DFT results

- tetragonal AgAl3As2Se2(001) (space group P-4m2): DFT (r2SCAN) (remark: may be polar) E_surf 0.99 J m⁻²
- tetragonal TcCo2In4(103) (space group P4/mmm): DFT (r2SCAN) E_surf 1.34 J m⁻²
- monoclinic LaMoO4(110) (space group P21/c): r2SCAN+rVV10 (remark: perhaps lowered by a distortion) E_surf 0.98 J m⁻²
- La3Mg7Tl4 (space group C2/m), (20-1) surface: DFT (r2SCAN) E_surf 0.85 J m⁻²
- rhombohedral Ca2Cu3SbO6(11-20) (space group R-3c): DFT (r2SCAN) E_surf 0.92 J m⁻²
- monoclinic Cu2MgIn2S5(20-1) (space group Cm): r2SCAN+rVV10 E_surf 0.74 J m⁻²
- hexagonal Fe3InGe2(10-10) (space group P6/mmm): DFT (r2SCAN) E_surf 1.39 J m⁻²
- orthorhombic RbNbS3(130) (space group Cmc21): DFT (r2SCAN) E_surf 0.20 J m⁻²
- monoclinic ScNb2O6(10-1) (space group P21/c): DFT (r2SCAN) E_surf 0.97 J m⁻²
- rhombohedral Fe3GaAl(0001) (space group R-3m): DFT (r2SCAN) E_surf 1.57 J m⁻²
- orthorhombic Sc2TiPt3(114) (space group Immm): DFT (r2SCAN) E_surf 1.68 J m⁻²
- rhombohedral Na2HfWO6(10-14) (space group R-3): DFT (r2SCAN) (remark: perhaps lowered by a distortion) E_surf 1.20 J m⁻²
- tetragonal Sc4TiN5(001) (space group I4/m): DFT (r2SCAN) E_surf 1.35 J m⁻²
- monoclinic Cu2HgSnSeS3(001) (space group Cm): DFT (r2SCAN) E_surf 0.32 J m⁻²
- tetragonal TmRuPO(102) (space group P4/nmm): DFT (r2SCAN) E_surf 1.42 J m⁻²
- Sr2NbO4 (space group I4/mmm), (102) surface: DFT (r2SCAN) E_surf 0.94 J m⁻²
- orthorhombic V2Sb24O41(011) (space group P222): DFT (r2SCAN) (remark: perhaps lowered by a distortion) E_surf 0.42 J m⁻²
- cubic MnPt7(211) (space group Fm-3m): DFT (r2SCAN) E_surf 1.99 J m⁻²
- rhombohedral Cs2LiGa3F12(02-21) (space group R-3m): DFT (r2SCAN) E_surf 0.54 J m⁻²
- cubic ordered Mg0.75Cd0.25S(100) (space group P-43m): DFT (r2SCAN) E_surf 0.90 J m⁻²
- monoclinic MgIrBr6(11-2) (space group C2): DFT (r2SCAN) E_surf 0.13 J m⁻²
- Cr3Si-type Mo3Al(211): DFT (r2SCAN) E_surf 3.08 J m⁻²
- tetragonal BaLa2PdO5(110) (space group P4/mbm): DFT (r2SCAN) E_surf 1.27 J m⁻²
- chalcopyrite CuGaTe2(111) (space group I-42d): DFT (r2SCAN) (remark: may be polar) E_surf 0.48 J m⁻²
- NaPb4S5 (space group Immm), (011) surface: r2SCAN+rVV10 E_surf 0.48 J m⁻²
- cubic C5N4(211) (space group I-43m): DFT (r2SCAN) E_surf 0.09 J m⁻²
- orthorhombic Fe5Co6Si(011) (space group Immm): DFT (r2SCAN) E_surf 2.75 J m⁻²
- DyTiFe5Co6 (space group Imm2), (011) surface: DFT (r2SCAN) E_surf 2.17 J m⁻²
- Pt4Au5 (space group I4/mmm), (105) surface: r2SCAN+rVV10 E_surf 1.69 J m⁻²
- Mg3P2 (space group Ia-3), (111) surface: r2SCAN+rVV10 E_surf 0.77 J m⁻²
- orthorhombic Rb2CuTaTe4(012) (space group Fddd): DFT (r2SCAN) E_surf 0.16 J m⁻²
- tetragonal ScCoGa5(102) (space group P4/mmm), without spin polarization: DFT (r2SCAN) E_surf 1.28 J m⁻²